Within DFT-PBEsol, ScIrGa2 (001) in P2_1/m (14.4 Å thick film) is found to have a work function of 3.6 eV.
Within HSEsol, the (100) surface of In2AlNP2 in Imm2 (9.4 Å film) is found to have a calculated smallest direct gap of 1.436 eV.
The (10-10) surface of Pt3Pd2Cu in P-3m1 (7.1 Å film) was studied in DFT-PBEsol, where its density of states within about 0.2 eV of the Fermi level equals 1.541 states/eV per atom.
Within hybrid DFT (HSE06), In substituting for Mg (site 2 of 4) in Mg4Cd4Se5Te3 in Pm (1 in 8) (remark: doubtful: it includes the strain energy of another functional's geometry) is found to have a substitution energy of 2.4 eV.
Within PBEsol+SOC, the (0001) surface of Fe3Al in P63/mmc (10.3 Å film) is found to have a density of states within about 0.2 eV of the Fermi level of 0.838 states/eV per atom, a largest spin moment on one atom of 2.469 μB and a largest orbital moment on one atom, in size of 0.069 μB.
Within DFT-PBEsol, BaLa5Sb6 (010) in C2/m (13.9 Å thick film) (remark: doubtful: this method may have relaxed the cell to another structure than the given one) is found to have a density of states within about 0.2 eV of the Fermi level of 0.448 states/eV per atom.
Ga incorporated on the Ir sublattice in Cu3Au-type VIr3 (sublattice concentration 1/24) was studied in DFT (r2SCAN), where its lattice constant a equals 3.811 Å, its mean distance from the doped site to its 12 nearest neighbours equals 2.722 Å and its change in volume per atom equals 0.123 %.
Within mBEEF, a neutral Se vacancy (next to 1 As) in a sheet of AsSe2 (30-atom cell, Se-rich) (remark: doubtful: it includes the strain energy of another functional's geometry) is found to have a defect formation energy of 0.6 eV.
Within DFT-PBEsol, Ta3AgAu in I4mm (remark: doubtful: it relaxed to a cell whose proportions differ from the given one's by over 8%) is found to have a volume of 17 Å³ per atom.
Within DFT-PBEsol, Ca2MgAu (110) in P4/mmm (5.1 Å thick film) is found to have a work function of 2.8 eV.
InNiO3 (001) in Pnma (7.6 Å thick film) was studied in DFT (LDA), where its net moment equals 0.1 μB per atom.
Within rev-vdW-DF2, Mg2Ir2Si (100) in P4/mbm (9.1 Å thick film) (remark: doubtful: it includes the strain energy of another functional's geometry) is found to have a surface energy of 2.0 J/m².